Computed values

Crystal; System; Theory; Remark; Quadrupole coupling C_Q of ¹⁷O [MHz]
amorphous indium gallium zinc oxide with an atomic ratio of In:Ga:Zn = 1:2:1; "O atom (bonded to 1 In and 3 Ga; 2.83 Å from the defect) at an O vacancy holding one H (charge +1; as H on metal; the missing O was bonded to 1 In and 2 Ga; nearest metals Ga at 1.8 Å, In at 1.9 Å, Ga at 2.2 Å, Ga at 3.6 Å and Ga at 3.7 Å)"; LAK on r²SCAN geometries; "such values missed their lab check; a learned potential made the glass; includes a lasting rearrangement of the glass; the sign means little, as η is near 1"; 4.05